First-principles data

Within r2SCAN+rVV10, monoclinic SrGeSeS in P21 is found to have an E_f of -1.36 eV atom⁻¹.
tetragonal barium iridium germanide (BaIr2Ge2) in I4/mmm was studied in PBEsol, where its V/N equals 20.4 A^3/atom.
Within r2SCAN+rVV10, tetragonal Zr4Si3Sb5 in P-4m2 is found to have a planar-surface α_s of 49 %, a plasmonic quality factor −ε_1/ε_2 at 633 nm of 0.00 and a R(633 nm) of 49 %.
trigonal ordered Ba1.5Sr0.5Pd in P-3m1 was studied in PBEsol, where its calculated energy gap equals 0.00 eV.